Simulation summary

| compound | symmetry | system | functional | remark | result |
|---|---|---|---|---|---|
| gas-phase conversion of Ru(dmbd)(CO)2 into RuH(dmbd)(OH)(CO)2 through oxidative addition of H2O | - | dmbd: 2,3-dimethylbutadiene | ωB97M-V//ωB97X-D3(BJ) | this method missed its lab check on activation energies; part of the path wasn't followed, so the barrier may be higher | activation enthalpy at 298 K relative to the separated reactants on the singlet surface 89.1 kJ mol⁻¹ |
| amorphous indium gallium oxide with an atomic In:Ga ratio of 1:5 | - | Ga atom (neighbours O at 1.81, 1.86, 1.86 and 1.90 Å; H at 2.18 Å; nearest metal Ga at 2.93 Å; 2.18 Å from the defect) at interstitial H (charge 0; as H on metal; nearest metals Ga at 2.2 Å, In at 2.8 Å, Ga at 2.8 Å, Ga at 3.0 Å and Ga at 3.1 Å) | r²SCAN | a learned potential made the glass; the structure isn't a minimum in HSE06; this method's Ga and In couplings were 30 to 70% too small in two measured radicals; the isotropic part lacks core polarization; this form is never the stable one in HSE06 | ⁶⁹Ga Fermi-contact hyperfine constant -141 MHz; principal value of A(⁶⁹Ga) with the smallest magnitude -132 MHz; principal value of A(⁶⁹Ga) with the second-largest magnitude -144 MHz; principal ⁶⁹Ga hyperfine coupling constant of largest magnitude -149 MHz |
| F⁻-induced Si–N bond scission in the SiCN model cluster Si(CH3)2(NH2)-NHSiH3 in water | - | 3 additional explicit water molecules, 1 M etchant, associative mechanism | ωB97M-V/C-PCM//B3LYP-D4 | this method missed its lab check | Gibbs free energy of association of the separated reactants into the reactant complex at 25 °C 31.1 kJ mol⁻¹; activation free energy from the separated reactants to the first transition state (Si–F bond formation) at 25 °C 90.5 kJ mol⁻¹; ΔG(separated reactants → intermediate adduct) at 25 °C 81.8 kJ mol⁻¹; ΔG(TS2, Si–N cleavage + H transfer) vs. separated reactants at 25 °C 98.8 kJ mol⁻¹; relative free energy of the product complex (PC) at 25 °C, with the sum of the isolated reactants set to zero 58.0 kJ mol⁻¹ |
| a-InGaZnO4 obtained at a quenching rate of 270 K ps⁻¹ | - | O atom (of a hydroxyl; neighbours Zn at 2.09 Å (which has 4 O), In at 2.18 Å (5 O), In at 2.23 Å (5 O); H at 1.027 Å; 1.03 Å from the defect) at interstitial H (charge +1; as a hydroxyl; nearest metals In at 2.4 Å, In at 2.6 Å, Zn at 2.8 Å, Zn at 2.8 Å and Ga at 2.8 Å) | r2SCAN ΔSCF | a learned potential made the glass; without the cell's charged background, about 0.2 eV higher per unit of positive charge | O 1s binding energy relative to the average for oxygen in the defect-free film 1.27 eV |
| orthorhombic RhSi | No. 62 | - | TASK | not checked against measurements | Fermi surface area (both spin channels included) 11.3 Å⁻²; mean Fermi velocity v_F 4.10 ×10⁵ m/s; electronic density of states at the Fermi energy, N(E_F) 0.256 states/(eV atom) |
| hexagonal Ti | No. 194 | randomly distributed substitutional Al on Ti sites, 3.1 defects per 100 lattice sites | GGA-PBEsol | - | d_min(Al–Al) 2.79 Å; minimum Al–Ti nearest-neighbor distance 2.79 Å; d_min(Ti–Ti) 2.78 Å |
| amorphous oxide with a metal composition of In:Ga:Zn = 1:1:2 | - | Zn atom (neighbours O at 1.90, 1.93 and 1.98 Å; nearest metal Ga at 3.08 Å; 2.06 Å from the defect) at an O vacancy (charge +1; the missing O was bonded to 1 Ga and 3 Zn; nearest metals Ga at 1.6 Å, Zn at 2.0 Å, Zn at 2.1 Å, Zn at 2.3 Å and Zn at 3.3 Å) | LAK on r2SCAN geometries | a learned potential made the glass; this form is never the stable one in HSE06 | s-orbital spin population in the atom's PAW sphere 0.004 electrons; p-projected spin density integrated over the atomic PAW sphere 0.015 electrons; n_d↑ − n_d↓ in the atom's PAW sphere 0.012 electrons |
| CH3CN(ads) → CH2CN(ads) + H(ads) on the Mo(110) surface | - | - | r2SCAN+rVV10//rev-vdW-DF2 | not checked against measurements | reaction energy for separately adsorbed reactants and products 0.18 eV |
| the gas-phase ion-pair formation e⁻ + GeH2(thf) → GeH2⁻ + THF⁺ + e⁻ | - | thf: tetrahydrofuran | r2SCAN-D4//ωB97X-D3(BJ) | not checked against measurements | thermochemical threshold E_th(0 K) 8.46 eV |
| gaseous HO2 | - | name: hydroperoxyl radical | PBE0-D3(BJ)//ωB97X-D3(BJ) | not checked against measurements | VIE 11.48 eV; vertical electron affinity (VEA) 0.28 eV; vertical electron detachment energy of the anion 1.19 eV |
| CH2C(CH2)CHO adsorbate on Ru(10-11) | - | - | r2SCAN+rVV10//rev-vdW-DF2 | the same calculation in rev-vdW-DF2 missed its lab check | ΔE_f (vs. CH4(g), H2O(g), H2(g)) 2.72 eV |
| Be + V system (two neutral atoms in free space) | - | CM-frame energies, classical scattering off the repulsive wall of the lowest electronic state found | scalar-relativistic ωB97M-V | not checked against measurements | transport cross section at 100 eV 1.72 Å²; transport cross section at 300 eV 0.897 Å²; transport cross section at 1000 eV 0.362 Å²; transport cross section at 3000 eV 0.138 Å² |
| inward diffusion of H at the ferromagnetic Co(0001) surface | - | from the most stable adsorbed state of H to its most stable absorbed state at depth ≤ 2.15 Å, at 2.1 atoms/nm², tunneling ignored | BEEF-vdW + harmonic transition-state theory on rescaled rev-vdW-DF2 geometries and vibrations | - | rate constant at 200 °C expressed as log₁₀(k/s⁻¹) 2.5; rate constant at 300 °C expressed as log₁₀(k/s⁻¹) 4.3; rate constant at 400 °C expressed as log₁₀(k/s⁻¹) 5.6 |
| BCl3 on AlN(0001) with 75% of top Al sites capped by NH2 and 25% by NH3 | - | not dissociated, surface concentration 1.00E14 cm-2 | r2SCAN+rVV10 | the slab has an unscreened polarization field | adsorbate charge state from Bader charge analysis (net charge, electron gain negative) -0.06 e; vacuum-level change caused by the adsorbate 1.76 eV |
| bare TiN(100) | - | reaction [C4H7O]* + Ru(PhEt)(Et-chd) → [C4H7O]Ru(PhEt)* + Et-chd (Ru(PhEt)(Et-chd) = (1-ethyl-1,4-cyclohexadiene)(ethylbenzene)ruthenium) at a full inhibitor layer of butanal (bound by butanal → C4H7O* + ½ H2; 5.6 per nm²), less one molecule per cell,, 1.78 nm² cell, gas at 10 Pa | transition-state theory on r2SCAN+rVV10 | not checked against measurements; from a constrained structure, not a true saddle; the true top may be higher; with estimated vibrations | Arrhenius activation energy of the surface reaction starting from the adsorbed state at 250 °C 2.81 eV; log10 of the prefactor of the reaction from the adsorbed state in s⁻¹ at 250 °C 13.9; lg(k/s⁻¹) for the reaction starting from the adsorbed state, 250 °C -13.2; decadic logarithm of the reaction probability per incident molecule at 250 °C -26.1 |
| clean W(110) | - | reaction HfCp(NMe2)3 → Hf(C5H5)(NMe2)2* + NMe2* (HfCp(NMe2)3 = (cyclopentadienyl)tris(dimethylamido)hafnium) at a full inhibitor layer of N,N-dimethylaniline (bound by PhNMe2 → C8H10N* + ½ H2; 2.0 per nm²), A = 1.48 nm², P = 10 Pa | transition-state theory on r2SCAN+rVV10 | not checked against measurements; from a constrained structure, not a true saddle; with estimated vibrations | log10 of the prefactor of the reaction from the adsorbed state in s⁻¹ at 250 °C 8.2; lg(k/s⁻¹) for the reaction starting from the adsorbed state, 250 °C -55.5 |
| interstitial-type H defect near the interface of an orthorhombic Hf0.5Zr0.5O2(100) layer on non-crystalline SiO2 | - | 4.1 Å into the orthorhombic Hf0.5Zr0.5O2 from interface 2, bonded to 1 O at charge +1, bonded to 1 Hf + 2 Zr at charge -1, Fermi level at the VBM of orthorhombic Hf0.5Zr0.5O2, against H2 molecules | r²SCAN | one site in one model; the H stays a proton, with its electrons on the stack's own atoms; not checked against measurements | ΔE_f, charge state 0 2.53 eV |
| a-Al2O3 (7.2 OH/nm²) | - | Cl atom (bonded to In, and to Al of the surface) of intact adsorbed InCl3, θ = 0.90 nm⁻² | r2SCAN on r2SCAN+rVV10 geometries | one small patch, and a learned potential made the glass; the surface is metastable, as it has a lower form; a bond of the surface opens | atoms-in-molecules (AIM) charge on Cl in the ground state -0.74 e; final-state Bader charge of Cl, including the core-hole charge 0.01 e; adsorbate Bader electron gain in the core-hole state (overstates charge transfer) 0.17 |
| the gas-phase dissociative ionization e⁻ + TiOF2 → TiF2 + O⁺ + 2 e⁻ | - | - | B2GP-PLYP-D3(BJ)//ωB97X-D3(BJ) | not checked against measurements | thermochemical threshold E_th(0 K) 20.59 eV |
| rutile TiO2 | - | (101) film at -1% biaxial strain, space group P21/c, the ideal rutile cell's axes, single domain at 0 K and fixed strain | r2SCAN+rVV10 with PBEsol's Born charges and ε∞ | this method missed its lab check; undoped rutile TiO2 comes out much too soft | secant permittivity along the film normal between ±1 MV/cm 252; induced polarization along the film normal at E = 1 MV/cm 22.20 μC cm⁻²; energy density ∫E dP on charging to 1 MV/cm along the surface normal 9.82 J/cm³ |
| amorphous indium gallium oxide with an atomic In:Ga ratio of 1:1 | - | O atom (neighbours Ga at 1.82 Å (which has 4 O), Ga at 1.90 Å (4 O), In at 2.25 Å (5 O), In at 2.56 Å (7 O); 2.57 Å from the defect) at an O vacancy (charge +2; the missing O was bonded to 2 In and 1 Ga; nearest metals Ga at 2.5 Å, In at 2.5 Å, In at 2.6 Å, Ga at 2.7 Å and In at 3.4 Å), 1 eV broadening, energies calibrated against the measured ZnO peak | r2SCAN with a full core hole | not checked against measurements; a learned potential made the glass | oxygen K-edge photoabsorption cross section at peak 1 of 4 1.13 Mb; maximum cross-section σ_max of O K-edge absorption peak 2 of 4 0.88 Mb; maximum cross-section of the 3rd of 4 peaks in the O K-edge absorption spectrum 0.57 Mb; photoabsorption cross-section σ at O K-edge peak 4 of 4 0.35 Mb |
| bare m-HfO2(-111) surface | - | ordered monolayer of the amine C6H7N (R-NH2 → RNH2*, R = phenyl), grafting density 2.29 molecules/nm², 1 per simulation cell | optB88-vdW on rev-vdW-DF2 geometries | this kind of calculation missed its lab check; such changes were mostly too negative | coating-induced vacuum level shift without band bending -1.24 eV |
| initially bare Cu(110), after adsorbing 5.6 Br per nm² | - | 0.72 nm² cell | r2SCAN+rVV10 | from a provisional projection | back-bond strength as mean ICOHP before modification, Cu–Cu bonds that stay intact at surface Cu bonding to 1 added Br -0.93 eV; mean ICOHP of remaining copper–copper back bonds after the modification at surface Cu attached to 1 added Br -0.85 eV |
| beta-Si3N4 | No. 176 | point defect Ge_N, charge -2, spin 1/2, on the N site with 3 Si at a mean 1.74 Å, about Cs symmetry, nucleus: N with 3 Si at 1.67 to 1.83 Å, 1.83 Å from the atom with the most spin, mean of 2 alike | PBEsol on HSE06 geometries | this charge is never the stable one | isotropic part of the nitrogen-14 hyperfine tensor 60.6 MHz; ¹⁴N anisotropic hyperfine constant b (A∥ = a + 2b) 3.51 MHz; ¹⁴N quadrupole coupling constant e²qQ/h -1.67 MHz; net spin within the atom's Voronoi cell 0.096 electrons |
| tetragonal TaAs | No. 109 | freestanding [100]-oriented nanowire, 0.8 nm in diameter,, 10-atom Ta5As5 repeat unit | PBEsol on rescaled r2SCAN geometries | not checked against measurements | per-atom excess energy E_exc vs. bulk (0 K) 0.943 eV per atom; energy relative to bulk, normalised to the nominal surface area (T = 0 K) 1.76 J m-2 |
| 2×2-reconstructed GaN(0001) with N adatoms and H termination outside the reaction site | - | reaction SiH3* + H* → SiH4(g) (recombinative desorption) at an adatom and the nearest rest atom (N-SiH3 and Ga-H), lateral cell area of 1.05 nm² | transition-state theory on HSE06-D3(BJ)//r2SCAN+rVV10 | r2SCAN+rVV10 missed its lab check on barriers; the products lie above the transition state | lg(k/s⁻¹) at 700 °C -3.2; lg(k/s⁻¹) at 900 °C -0.4; lg(k/s⁻¹) at 1100 °C 1.5 |
| orthorhombic NiSi | No. 62 | point defect v_Si | RPBE | not checked against measurements | minimum principal component of the elastic dipole tensor (positive = expansive) -8.6 eV; P_2, elastic dipole tensor eigenvalue with P_1 ≤ P_2 ≤ P_3 (positive for expansion) -5.7 eV; largest principal value of the elastic dipole tensor (positive for lattice expansion) -0.5 eV |
| thermal ALD of Al3Ti on Al-terminated Al3Ti(110) from TiCpCl3, then Al(CH3)2Cl, then H2 | - | doses: 10 Pa for 2 s then 100 Pa for 10 s then 100 Pa for 10 s, with 5 s purges | a mean-field microkinetic model on RPBE//rev-vdW-DF2 (worse than guessing on published processes) | this model missed its lab check; the model has no sink for the precursor's carbon, so any that stays limits growth; saturation is unsure, as dense layers rebuild the surface; no growth of Al3Ti, with solid TiC favoured; that may be false, as this functional puts deposition too far uphill | net growth per cycle (GPC) of Al at 300 °C 0.00 atoms/nm²; net growth per cycle (GPC) of Ti at 300 °C 0.00 atoms/nm² |
| reaction ReO2(OH)⁺(g) → ReO(OH)(g) + O⁺(g) | - | - | ωB97M-V//ωB97X-D3(BJ) | not checked against measurements | dissociation energy at 0 K 10.95 eV |
| V_O defect in amorphous Ga-Zn oxide, Ga/Zn = 2/1 | - | - | HSE06 (relaxed in HSE06) | a learned potential made the glass; not checked against measurements | site-to-site spread (SD) of the lowest single-jump vacancy barrier, q = +2 0.53 eV |
| gaseous ZnCl(OEt) | - | name: chloro(ethoxo)zinc | ωB97X-D3(BJ) | - | zinc–chlorine distance 2.086 Å; zinc–oxygen distance 1.770 Å; θ(Cl–Zn–O) 176 deg |
| gaseous MoF3 | - | - | ωB97M-V//PBE0-D3(BJ) | - | ground-state spin multiplicity 4 |